Computed values

| Compound | Symmetry | expt. | Theory | Result |
|---|---|---|---|---|
| MnFeIn₂O₆ | Pc, no. 7 | - | r²SCAN | ρ 6.42 g/cm^3; formation energy ΔEcp relative to the most competing phases 65 meV atom⁻¹; cohesive energy 4.78 eV per atom |
| YInHfTe₅ | P1̄, no. 2 | - | r2SCAN+rVV10 | ρ 6.25 g/cm^3; formation energy ΔEcp relative to the most competing phases 98 meV atom⁻¹; cohesive energy 4.20 eV per atom |
| LaYNi2Te5 | P1 | - | r2SCAN+rVV10 | ρ 6.04 g/cm^3; formation energy ΔEcp relative to the most competing phases 109 meV atom⁻¹; cohesive energy 4.41 eV per atom; density of states at the Fermi level 0.20 per eV per atom |
| Mn₃Si₄O₁₂ | P1̄, no. 2 | - | r2SCAN+U+rVV10 | ρ 3.44 g/cm^3; formation energy ΔEcp relative to the most competing phases 35 meV atom⁻¹ |
| CoSbF₆ | P4/mmm, no. 123 | - | r2SCAN+U+rVV10 | ρ 3.57 g/cm^3; formation energy ΔEcp relative to the most competing phases 320 meV atom⁻¹; density of states at the Fermi level 0.19 per eV per atom |
| K2Mg3O4 | Ibam | - | r2SCAN+U | ρ 2.59 g/cm^3 |
| Hf₅Ti₂B₂ | Pmmn, no. 59 | - | r²SCAN | ρ 10.82 g/cm^3; cohesive energy 6.32 eV per atom; density of states at the Fermi level 0.54 per eV per atom |
| strontium iodide (SrI₂) | Pbca, no. 61 | density = 4.55 g/cm³, cohesive energy = 234.3 kcal/mol (298 K) | r²SCAN | ρ 4.43 g/cm^3; formation energy ΔEcp relative to the most competing phases 9 meV atom⁻¹; cohesive energy 3.38 eV per atom |
| Ga2ReN3 | P63/mmc | - | r²SCAN | ρ 8.17 g/cm^3; formation energy ΔEcp relative to the most competing phases 347 meV atom⁻¹; cohesive energy 4.71 eV per atom; density of states at the Fermi level 0.31 per eV per atom |
| LaAs | Cmcm | LaAs (Fm-3m): cohesive energy = 1039 kJ/mol (heats of formation) | r²SCAN | ρ 6.27 g/cm^3; formation energy ΔEcp relative to the most competing phases 204 meV atom⁻¹; cohesive energy 5.03 eV per atom; density of states at the Fermi level 0.04 per eV per atom |
| bismuth selenide (Bi₂Se₃) | P6₃/m, no. 176 | Bi2Se3 (R-3m): density = 7.7 g/cm³ (293 K), cohesive energy = 2.62 eV per atom (heats of formation) | r2SCAN+rVV10 | ρ 7.14 g/cm^3; formation energy ΔEcp relative to the most competing phases 44 meV atom⁻¹; cohesive energy 3.03 eV per atom |
| SrGeO₂ | P1̄, no. 2 | - | r²SCAN | ρ 4.88 g/cm^3; formation energy ΔEcp relative to the most competing phases 82 meV atom⁻¹; cohesive energy 5.16 eV per atom; density of states at the Fermi level 0.00 per eV per atom |
| LaBiO₂ | P2₁/m, no. 11 | - | r2SCAN+rVV10 | ρ 7.57 g/cm^3; formation energy ΔEcp relative to the most competing phases 150 meV atom⁻¹; cohesive energy 5.60 eV per atom; density of states at the Fermi level 0.14 per eV per atom |
| BaSrGa₂Se₅ | P1̄, no. 2 | - | r²SCAN | ρ 4.65 g/cm^3; formation energy ΔEcp relative to the most competing phases 77 meV atom⁻¹; cohesive energy 3.91 eV per atom |
| TbTiTaN₄ | Pnma, no. 62 | - | r²SCAN | ρ 9.14 g/cm^3; formation energy ΔEcp relative to the most competing phases -1 meV atom⁻¹ |
| ScSn₃Bi₅ | P4/nmm, no. 129 | - | r2SCAN+rVV10 | ρ 8.79 g/cm^3; formation energy ΔEcp relative to the most competing phases 76 meV atom⁻¹; cohesive energy 3.15 eV per atom; density of states at the Fermi level 0.37 per eV per atom |
| Au₂Si₃Bi | P1̄, no. 2 | - | r²SCAN | ρ 8.85 g/cm^3; formation energy ΔEcp relative to the most competing phases 58 meV atom⁻¹; cohesive energy 3.81 eV per atom; density of states at the Fermi level 0.17 per eV per atom |
| SrSnNbN₃ | P3̄m1, no. 164 | - | r²SCAN | ρ 5.70 g/cm^3; formation energy ΔEcp relative to the most competing phases 164 meV atom⁻¹; cohesive energy 5.03 eV per atom; density of states at the Fermi level 0.27 per eV per atom |
| Ti₃Ta₂NbMn₆Ge₅Si | Amm2, no. 38 | - | r²SCAN | ρ 8.08 g/cm^3; formation energy ΔEcp relative to the most competing phases 16 meV atom⁻¹; cohesive energy 4.94 eV per atom; density of states at the Fermi level 0.39 per eV per atom |
| Sn₅Si | P1, no. 1 | - | r²SCAN | ρ 5.26 g/cm^3; formation energy ΔEcp relative to the most competing phases 44 meV atom⁻¹; cohesive energy 3.45 eV per atom; density of states at the Fermi level 0.01 per eV per atom |
| Al₃Si₄Sb₃ | P2₁, no. 4 | - | r2SCAN+rVV10 | ρ 3.57 g/cm^3; formation energy ΔEcp relative to the most competing phases 49 meV atom⁻¹; cohesive energy 3.98 eV per atom |
| SrMoSiO6 | P-1 | - | r²SCAN | ρ 3.79 g/cm^3; formation energy ΔEcp relative to the most competing phases 46 meV atom⁻¹; cohesive energy 6.05 eV per atom |
| Ti3CrAl2N2 | P63/mmc | - | r²SCAN | ρ 4.53 g/cm^3; formation energy ΔEcp relative to the most competing phases 115 meV atom⁻¹; cohesive energy 5.37 eV per atom; density of states at the Fermi level 0.38 per eV per atom |
| NiAl2 | Fm-3m | - | r²SCAN | ρ 4.17 g/cm^3; cohesive energy 4.39 eV per atom; density of states at the Fermi level 0.415 per eV per atom |